Calculated properties

[band alignment in G0W0 (on r2SCAN's bands)] monoclinic indium antimonate [P2₁/c, No. 14], (011) facet: ionisation energy by G0W0 = 9.42 eV, electron affinity by G0W0 at the most stable face = 6.15 eV
[band alignment in G0W0 (on r2SCAN's bands)] tetragonal lanthanum silver oxysulfide [P4/nmm, No. 129], (102) facet: ionisation energy by G0W0 = 5.59 eV, electron affinity by G0W0 at the most stable face = 3.07 eV